Computed values

SnSi2 in C2/m, ε_[001] = -1%, uniaxial / PBEsol / maximum first-shell bond length around tin: 2.761 angstrom / average strain perpendicular to the loading direction: 0.287 %
VSnO4 in Cmmm / PBEsol / maximum first-shell bond length around tin: 2.065 angstrom
Ag3Cu3Sn2 in Pm, ε_[001] = +1.6%, uniaxial / PBEsol / maximum first-shell bond length around tin: 3.074 angstrom / average strain perpendicular to the loading direction: -0.607 %
Sn3Ge5 in Pm, under an applied pressure of 1 GPa / r2SCAN / maximum first-shell bond length around tin: 2.783 angstrom / volume strain εV: -1.676 %
Ti3SnO8 in C2/m, ε_biax = -1.2% in the (001) plane / LDA / maximum first-shell bond length around tin: 2.039 angstrom / strain perpendicular to the (001) plane: 1.532 %
ZnSnO2 in Pmm2, under an applied pressure of 6 GPa / PBE+D3(BJ) / maximum first-shell bond length around tin: 2.251 angstrom / volume strain εV: -14.59 %
SnGeSi6 in Amm2, ε_[010] = +1.6%, uniaxial / r2SCAN / maximum first-shell bond length around tin: 2.550 angstrom / average strain perpendicular to the loading direction: -0.332 %
Ge5SnN8 in Pm, ε_biax = +1% in the (100) plane / PBE / maximum first-shell bond length around tin: 2.047 angstrom / strain perpendicular to the (100) plane: -0.834 %